[HISS] B_Si near the HfO2/Si(001) interface, in amorphous HfO2, 0.0 Å from interface 1, where the upper (001) face of Si meets HfO2 (remark: one site in one model; a metastable level in HSE06; includes a wider rearrangement of the stack; the same calculation in HSE06 missed its lab check): ε(+1/0) − E_VBM, Si = 1.19 eV
[HSE] O vacancy near the interface in HfO2/SiO2/Si(110), 0.1 Å into the amorphous HfO2 from interface 2, the first interface of SiO2 with HfO2, at a site bonded to 2 Hf + 1 Si (remark: one site in one model; a nearby site is lower; a lower state of another sort isn't counted; a lower structure may be missing; this method missed its lab check): ε(+2/+1) − E_VBM, Si = 0.42 eV, depth of the (+2/+1) transition level below the Si conduction band edge = 0.71 eV, (+2/+1) charge transition level above the VBM of amorphous SiO2 = 4.13 eV, EC − Et (+2/+1, a-SiO2) = 3.34 eV, (+2/+1) charge transition level above the VBM of amorphous HfO2 = 3.27 eV, EC − Et (+2/+1, a-HfO2) = 2.29 eV
[HISS] near-interface Si dangling-bond defect in SiO2/Si(001) (three Si neighbors) after substitution of N for the undercoordinated atom, 0.8 Å on the silicon side of interface no. 2 (remark: one site in one model; the same calculation in HSE06 missed its lab check): ε(0/-1) − E_VBM, Si = 1.40 eV